Computed values

With r2SCAN, we obtain for Fe3MnSiTe2Cl2 (space group P3m1) a calculated density of 4.84 g cm⁻³, a cohesive energy of 3.84 eV/atom and a density of states at the Fermi level of 0.263 per eV per atom.
With r2SCAN, we obtain for Cu2NiLa2 (space group C2/m) a calculated density of 7.03 g cm⁻³, a decomposition energy (negative if stable) of 7 meV atom⁻¹, a cohesive energy of 4.28 eV/atom and a density of states at the Fermi level of 0.55 per eV per atom.
Calculations on Al5ZnIr6 (space group P-3m1) with r2SCAN yield a calculated density of 13.98 g cm⁻³, a decomposition energy (negative if stable) of -9 meV atom⁻¹, a cohesive energy of 6.13 eV/atom and a density of states at the Fermi level of 0.11 per eV per atom.
Calculations on orthorhombic GeS (space group Pnma) with r2SCAN+rVV10 yield a calculated density of 4.17 g cm⁻³, a decomposition energy (negative if stable) of 39 meV atom⁻¹ and a cohesive energy of 3.83 eV/atom. Experiment gives GeS (Pnma) a density of 4.24 g/cm³ (orthorhombic, single crystal, calculated from X-ray cell) and a cohesive energy of 715 kJ/mol (heats of formation).
Calculations on KB4CN3 (space group Cmcm) with r2SCAN yield a calculated density of 1.86 g cm⁻³, a decomposition energy (negative if stable) of 10 meV atom⁻¹ and a cohesive energy of 6.28 eV/atom.
Calculations on PbMn4O10Se (space group P1) with r2SCAN+U+rVV10 yield a calculated density of 5.31 g cm⁻³ and a decomposition energy (negative if stable) of 84 meV atom⁻¹.
Calculations on Th2Al16Cu12TlNaO48 (space group Fm-3) with r2SCAN yield a calculated density of 6.05 g cm⁻³, a decomposition energy (negative if stable) of 21 meV atom⁻¹ and a cohesive energy of 5.44 eV/atom.
With r2SCAN, we obtain for ordered YGe0.75Si0.25 (space group Pmm2) a calculated density of 5.56 g cm⁻³, a decomposition energy (negative if stable) of 5 meV atom⁻¹, a cohesive energy of 5.05 eV/atom and a density of states at the Fermi level of 0.44 per eV per atom.
With r2SCAN, we obtain for Al3Ni3Si4 (space group Im-3m) a calculated density of 4.61 g cm⁻³, a decomposition energy (negative if stable) of 134 meV atom⁻¹, a cohesive energy of 4.68 eV/atom and a density of states at the Fermi level of 0.15 per eV per atom.
With r2SCAN, we obtain for Zr2RhTe6 (space group R-3m) a calculated density of 6.38 g cm⁻³, a cohesive energy of 4.21 eV/atom and a density of states at the Fermi level of 0.432 per eV per atom.
With r2SCAN, we obtain for Pd2La (space group Pnma) a calculated density of 9.07 g cm⁻³, a decomposition energy (negative if stable) of 65 meV atom⁻¹, a cohesive energy of 4.84 eV/atom and a density of states at the Fermi level of 0.42 per eV per atom.
With r2SCAN+rVV10, we obtain for Ba3Si2Te2 (space group P2/c) a calculated density of 4.25 g cm⁻³, a decomposition energy (negative if stable) of 116 meV atom⁻¹ and a cohesive energy of 4.33 eV/atom.
Calculations on Hf2GeSi3 (space group Amm2) with r2SCAN yield a calculated density of 8.58 g cm⁻³, a cohesive energy of 5.63 eV/atom and a density of states at the Fermi level of 0.23 per eV per atom.
With r2SCAN+rVV10, we obtain for PtSiS (space group Pbca) a calculated density of 8.58 g cm⁻³, a decomposition energy (negative if stable) of 9 meV atom⁻¹ and a cohesive energy of 5.50 eV/atom.
Calculations on Cd2Al2O5 (space group Ima2) with r2SCAN yield a calculated density of 5.98 g cm⁻³, a decomposition energy (negative if stable) of 64 meV atom⁻¹ and a cohesive energy of 4.95 eV/atom.
With PBEsol, we obtain for Ni8TiZr7CAs7 (space group Pm) a calculated density of 8.15 g cm⁻³, a decomposition energy (negative if stable) of 76 meV atom⁻¹ and a density of states at the Fermi level of 0.49 per eV per atom.
With r2SCAN, we obtain for Al2Zr4C5 (space group P-3m1) a calculated density of 5.75 g cm⁻³, a decomposition energy (negative if stable) of 64 meV atom⁻¹, a cohesive energy of 6.93 eV/atom and a density of states at the Fermi level of 0.29 per eV per atom.
With r2SCAN+rVV10, we obtain for rock-salt HfC (space group Fm-3m) a calculated density of 12.74 g cm⁻³, a decomposition energy (negative if stable) of -85 meV atom⁻¹, a cohesive energy of 8.32 eV/atom and a density of states at the Fermi level of 0.12 per eV per atom. Experiment gives it a density of 12.6 g/cm³ (theoretical density) and a cohesive energy of 1510 kJ/mol (B1).
With r2SCAN, we obtain for langbeinite-type Rb2Mg2S3O12 a calculated density of 3.36 g cm⁻³, a decomposition energy (negative if stable) of -34 meV atom⁻¹ and a cohesive energy of 4.65 eV/atom.
Calculations on V2Ca4O9 (space group P21/c) with r2SCAN+U yield a calculated density of 3.16 g cm⁻³ and a decomposition energy (negative if stable) of 43 meV atom⁻¹.
With r2SCAN+rVV10, we obtain for CaSiS3 (space group C2/c) a calculated density of 2.42 g cm⁻³, a decomposition energy (negative if stable) of 60 meV atom⁻¹ and a cohesive energy of 4.66 eV/atom.
Calculations on NaSc7N7 (space group P4/mmm) with PBEsol yield a calculated density of 3.94 g cm⁻³, a decomposition energy (negative if stable) of 94 meV atom⁻¹ and a density of states at the Fermi level of 0.10 per eV per atom.
With r2SCAN, we obtain for Ir2MnTa (space group P4/mmm) a calculated density of 17.18 g cm⁻³, a decomposition energy (negative if stable) of 58 meV atom⁻¹, a cohesive energy of 6.90 eV/atom and a density of states at the Fermi level of 0.69 per eV per atom.
Calculations on Si2O3Cl2 (space group R-3) with r2SCAN+rVV10 yield a calculated density of 2.00 g cm⁻³, a decomposition energy (negative if stable) of 30 meV atom⁻¹ and a cohesive energy of 5.44 eV/atom.
Calculations on YSbTe (space group P4/nmm) with r2SCAN yield a calculated density of 6.61 g cm⁻³, a decomposition energy (negative if stable) of -36 meV atom⁻¹, a cohesive energy of 4.27 eV/atom and a density of states at the Fermi level of 0.16 per eV per atom.
With r2SCAN, we obtain for AuAg32Li7F40 (space group P1) a calculated density of 7.09 g cm⁻³, a decomposition energy (negative if stable) of 25 meV atom⁻¹ and a cohesive energy of 3.25 eV/atom.
Calculations on A15 BiNb3 with r2SCAN yield a calculated density of 10.54 g cm⁻³, a decomposition energy (negative if stable) of -5 meV atom⁻¹, a cohesive energy of 5.42 eV/atom and a density of states at the Fermi level of 0.31 per eV per atom.
Calculations on C49 hafnium digermanide with r2SCAN yield a calculated density of 10.08 g cm⁻³, a decomposition energy (negative if stable) of -22 meV atom⁻¹, a cohesive energy of 5.21 eV/atom and a density of states at the Fermi level of 0.26 per eV per atom.
Calculations on gamma-MoBi2O6 with r2SCAN yield a calculated density of 8.07 g cm⁻³, a decomposition energy (negative if stable) of -18 meV atom⁻¹ and a cohesive energy of 4.77 eV/atom. Experimentally, it has a density of 8.29 g/cm³ (koechlinite, calculated from X-ray cell).
Calculations on Sn2Th5As4N4 (space group R-3m) with r2SCAN+rVV10 yield a calculated density of 8.74 g cm⁻³, a decomposition energy (negative if stable) of -39 meV atom⁻¹, a cohesive energy of 6.19 eV/atom and a density of states at the Fermi level of 0.11 per eV per atom.
Calculations on Mo14V14O76Se (space group R3) with r2SCAN+rVV10 yield a calculated density of 3.83 g cm⁻³, a decomposition energy (negative if stable) of 114 meV atom⁻¹ and a cohesive energy of 5.71 eV/atom.
With r2SCAN, we obtain for NiCuAl3 (space group P-3m1) a calculated density of 4.82 g cm⁻³, a decomposition energy (negative if stable) of -12 meV atom⁻¹, a cohesive energy of 4.32 eV/atom and a density of states at the Fermi level of 0.18 per eV per atom.